binary-encounter-Bethe (BEB) theory on G0W0 levels//ωB97X-D3(BJ) gives gaseous AsHMe (name: hydrido(methyl)arsenic) (remark: not checked against measurements) a position of the maximum in the electron ionisation cross-section of 60 eV.